Calculated properties

## monoclinic Gd₂HgO₄ (C2/m, monoclinic)
r2SCAN meta-GGA results
modulus of elasticity in shear: 49 GPa
modulus of elasticity in tension: 128 GPa

## MnCo5Ga2 (I4/mmm)
r2SCAN meta-GGA results
bulk modulus B: 190 GPa

## (10-11)-oriented trigonal La₃Ga₃Al₂SnO₁₄ surface (P321, trigonal)
r2SCAN meta-GGA results
surface energy σ: 1.4 J m-2

## (001)-oriented orthorhombic Sc₂Se₃ surface (Fddd, orthorhombic)
r2SCAN+rVV10 results
surface energy σ: 0.6 J m-2

## Pd6Se (Pnma)
r2SCAN+rVV10 results
crystallographic density Dx: 10.85 g/cc
decomposition energy ΔEd (compound minus competing phases): 87 meV per atom
E_coh per atom: 4.24 eV/atom
density of states at the Fermi level: 0.67 per eV per atom

## (13-41)-oriented rhombohedral Mg₁₃Ir₃ surface (R-3c, rhombohedral)
r2SCAN meta-GGA results
surface energy σ: 1.1 J m-2

## ullmannite-type PdSbS (P213)
r2SCAN+rVV10 results
formation energy per atom: -0.5 eV/atom

## orthorhombic CuGePS (Pca2₁, orthorhombic), temperature: 600, bands: hse06, carriers: electrons, doping: 19
perturbation theory (r2SCAN) results
ε∞ used in AMSET: 11.7

## monoclinic V₅C₂ (C2/c, monoclinic)
anisotropic Eliashberg theory in r2SCAN results
Tc within anisotropic Migdal-Eliashberg theory at the r2SCAN level: 0.0 K

## (10-11)-oriented rhombohedral Li₂BaMg₂Ge₂ surface (R-3m, rhombohedral)
r2SCAN+rVV10 results
surface energy σ: 0.7 J m-2

## orthorhombic SrCaGe (Pnma, orthorhombic), temperature: 300, carriers: electrons, doping: 19
r2SCAN meta-GGA results
second-best-axis μn at room temperature computed with AMSET: 53 cm² V⁻¹ s⁻¹
Fröhlich scattering fraction for electrons in the impurity-free crystal at room temperature: 98 %
inverse electron lifetime due to polar phonons in the impurity-free crystal at room temperature: 52.6 per ps
AMSET carrier mobility at an n-type doping level of 10¹⁹ cm⁻³ and T = 300 K: 180 cm² V⁻¹ s⁻¹
electron conductivity σn at room temperature (10¹⁹ electrons/cm³, AMSET): 289 S/cm
n-type PF_max at room temperature (AMSET, best axis): 22.3 μW/(cm K²)

## monoclinic Li₂NiMnTi₂O₈ (C2/m, monoclinic)
r2SCAN+U results
crystallographic density Dx: 4.07 g/cc
decomposition energy ΔEd (compound minus competing phases): 30 meV per atom

## CeRh4Zn3 (R-3m)
r2SCAN meta-GGA results
cell volume per atom: 15 Å^3/atom

## tetragonal CuIn₂AsTe₂ (I-4m2, tetragonal)
HSE06 hybrid DFT results
calculated smallest valence-to-conduction band separation at the same k-point: 0.60 eV
crystallographic density Dx: 5.78 g/cc
decomposition energy ΔEd (compound minus competing phases): 3 meV per atom

## rhombohedral Zn₃Al₂SeS₅ (R3, rhombohedral)
Boltzmann equation in the hybrid HSE06 results
off-diagonal fraction κOD/κL at room temperature from phonon Boltzmann transport at the HSE06 level: 1.45 %
ratio of largest to smallest principal lattice thermal conductivity at room temperature from the phonon Boltzmann equation at the HSE06 level: 1.10
κL along the lowest-κL direction (HSE06, 300 K): 8.40 W/(m K)
phonon ⟨Γ/ω⟩ at room temperature (HSE06, BTE): 1.37 %
average lattice thermal conductivity at room temperature from the Boltzmann transport equation (HSE06): 8.91 W/(m K)

## tetragonal Nb₃B₂ (P4/mbm, tetragonal)
r2SCAN meta-GGA results
line resistivity at 8 nm linewidth and 300 K (square cross-section, r2SCAN with any spin-orbit coupling correction): 18.8 μΩ cm
Drude relaxation time at room temperature: 24.5 fs
phonon contribution to the resistivity at 77 K from Ziman's formula with the r2SCAN functional and any spin-orbit coupling (SOC) correction: 0.63 μΩ cm
plasma energy ħω_p (r2SCAN): 4.72 eV
(1/ρ)(dρ/dT) of the phonon-limited resistivity at room temperature in r2SCAN with any SOC correction: 0.434 % per K
r2SCAN electrical resistivity anisotropy ratio (max/min, including any SOC correction): 1.70

## La3Mg7Sn4 (C2/m), (20-1) surface
r2SCAN meta-GGA results
surface energy σ: 0.8 J m-2

## orthorhombic ScTi₂N₂ (Immm, orthorhombic)
DFT (PBEsol) results
electrical resistivity at 300 K: 21 μΩ cm

## 1T-PtSe₂
r2SCAN+D3 results
calculated monolayer Eg,dir − Eg: 0.23 eV
depth of the highest occupied state below the vacuum level in an isolated layer: 5.93 eV
vacuum level offset ΔE_vac between the two sides of an isolated layer: 0.00 eV
calculated band gap increase from bulk to freestanding monolayer: 1.58 eV
net sheet magnetisation of a free-standing layer: 0 μB per nm²

## tetragonal Ga₂SnTe (I-42d, tetragonal)
HSE06 hybrid DFT results
lattice contribution to the a-axis thermal conductivity at room temperature (HSE06 + BTE): 8.72 W/(m K)
κph,b (300 K, HSE06 BTE): 8.72 W/(m K)
κL,c (300 K, BTE, HSE06): 7.67 W/(m K)
κ-weighted median phonon MFP (HSE06, BTE, 300 K): 189.2 nm
κL,avg (300 K, isotopically pure, BTE, HSE06): 8.50 W/(m K)
τ_4ph⁻¹/τ_tot⁻¹ for heat-carrying phonons at room temperature (HSE06, Boltzmann equation): 11.8 %

## orthorhombic Y₃IrO (Cmcm, orthorhombic)
r2SCAN meta-GGA results
formation energy per atom: -1.7 eV/atom

## rhombohedral CaMnO₃ (R-3, rhombohedral)
r2SCAN+U results
max. atomic moment: 2.64 μ_B
Js: 0.00 T
energy advantage of parallel spin alignment over the best alternative arrangement: -22 meV per magnetic atom
experimental value: CaMnO3 (perovskite, Pnma): ordered moment 2.7 μB (for Mn, 97% of Mn as Mn4+)

## monoclinic MgCrP₂O₇ (C2, monoclinic)
r2SCAN, with a whole hole results
O K-edge XANES first-peak cross section (full core hole): 1.690 Mb
position of the first O K-edge XANES peak (full core hole): 536.37 eV
first inflection point of the O K-edge with a full core hole: 534.2 eV
position of the oxygen K-edge absorption maximum in the full core-hole (FCH) approximation: 536.4 eV

## Li3YIn4 (Im-3m)
r2SCAN+rVV10 results
bulk modulus B: 43 GPa

## Pd2Ga (Pnma), (013) surface
r2SCAN meta-GGA results
surface energy σ: 1.4 J m-2

## orthorhombic K₃Tl₄Te₄ (Immm, orthorhombic)
r2SCAN, from the optical spectrum results
intraband plasma frequency: 2.29 eV

## monoclinic Bi₄Te₅Se (C2/m, monoclinic)
r2SCAN+rVV10 results
bulk modulus B: 31 GPa

## monoclinic Cu₂GeS₃ (Cc, monoclinic), temperature: 300
HSE06 hybrid DFT results
largest principal value of the lattice thermal conductivity tensor at room temperature (HSE06, phonon BTE): 4.44 W/(m K)
κL,avg (300 K, isotopically pure, BTE, HSE06): 3.90 W/(m K)
τ_4ph⁻¹/τ_tot⁻¹ for heat-carrying phonons at room temperature (HSE06, Boltzmann equation): 12.9 %
κ-weighted median phonon MFP (HSE06, BTE, 300 K): 112.3 nm
lattice contribution to the a-axis thermal conductivity at room temperature (HSE06 + BTE): 4.14 W/(m K)
κph,b (300 K, HSE06 BTE): 3.71 W/(m K)
experimental value: thermal conductivity 1.2 W/(m K) (polycrystal, 298 K)

## orthorhombic MnPd₂ (Pnma, orthorhombic), double counting: fixed, kelvin: 600, wavelength: 300
r2SCAN+DMFT at 600 K with a fixed double counting results
calculated paramagnetic-state gap in the dynamical mean-field theory calculation of optical properties: 0.0 eV
DMFT-calculated reflectivity R at λ = 300 nm: 52 %
optical absorption coefficient α at λ = 300 nm (DMFT): 100.7 per μm
DMFT optical conductivity integrated up to 0.5 eV, normalized to the band-structure value: 57 %
solar absorptance αs of the smooth metallic surface (DMFT): 35 %
visible light transmittance of a 10 nm metal film (DMFT): 20 %

## tetragonal LaRhAl₆ (P4/mmm, tetragonal)
r2SCAN+rVV10 results
crystallographic density Dx: 4.37 g/cc
decomposition energy ΔEd (compound minus competing phases): 24 meV per atom
E_coh per atom: 4.64 eV/atom
density of states at the Fermi level: 0.28 per eV per atom

## Ba5SbI4 (I4/m)
r2SCAN, from the Fermi surface results
average plasma frequency: 3.46 eV

## Fe8Ga (R-3)
r2SCAN meta-GGA results
cell volume per atom: 12 Å^3/atom